| Formula | Case | Functional | Remark | Result |
|---|---|---|---|---|
| clean NiAl(110) surface after addition of 8.7 Cl/nm² | recoil ejection of Cl from the surface, kick along the outward normal to the Cl atom, which has 1 Cl-Ni and 2 Cl-Al bonds to the surface and is outermost, 0.92 nm² cell at 0 K, one trajectory after a recoil of 3.829 eV | r2SCAN molecular dynamics | the fragment may still share charge with the slab where its flight was stopped | m(Cl) within the atomic spheres at t = 13.2 fs 0.00 Bohr magnetons; m(Cl) within the atomic spheres at t = 24.57 fs 0.00 Bohr magnetons; m(Cl) within the atomic spheres at t = 40.43 fs 0.00 Bohr magnetons; m(Cl) within the atomic spheres at t = 55.98 fs 0.00 Bohr magnetons; m(Cl) within the atomic spheres at t = 78.04 fs 0.00 Bohr magnetons; m(Cl) within the atomic spheres at t = 101.41 fs 0.36 Bohr magnetons |
| initially bare monoclinic HfO2(-111), then modified (added HCl: 0.8 per nm²) | recoil ejection of Cl from the surface, kick along the outward normal to the Cl atom, which has 3 Cl-Hf bonds to the surface and is outermost, 1.31 nm² cell at 0 K, one trajectory after a recoil of 6.194 eV | r2SCAN molecular dynamics | - | m(Cl) within the atomic spheres at t = 8.8 fs 0.00 Bohr magnetons; m(Cl) within the atomic spheres at t = 19.3 fs 0.00 Bohr magnetons; m(Cl) within the atomic spheres at t = 29.8 fs 0.00 Bohr magnetons; m(Cl) within the atomic spheres at t = 40.3 fs 0.00 Bohr magnetons; m(Cl) within the atomic spheres at t = 52.3 fs 0.00 Bohr magnetons |